First-principles data

With r2SCAN ΔSCF on r2SCAN+rVV10 geometries, we obtain for a Zr atom (in C5H5Zr; bonded to 5 C, and to 3 O of the surface) of the adsorbed product of the step O-H* + (O)2Zr(C5H5)(NMe2)* → (O)3Zr(C5H5)* + HNMe2 (earlier: ZrCp(NMe2)3 binds at O-H and loses NMe2 as HNMe2, then the grafted group loses NMe2 as HNMe2 to another O-H) on a-SiO<sub>2</sub> functionalized with OH at 4.1 groups/nm² (surface coverage 0.69 nm⁻²) (remark: not checked against measurements; one small patch, and a learned potential made the glass; the surface is metastable, as it has a lower form; the product may have lower forms; less sure for a transition metal in a compound) a core-electron binding-energy shift, Zr 3d5/2, relative to Zr bonded to 3 N and 5 C in ZrCp(NMe2)3 gas of 2.43 eV, an initial-state part of the Zr 3d5/2 shift (relative to Zr bonded to 3 N and 5 C in gaseous ZrCp(NMe2)3) of 2.57 eV and a final-state (screening) part of the Zr 3d5/2 shift (relative to Zr bonded to 3 N and 5 C in gaseous ZrCp(NMe2)3) of -0.14 eV.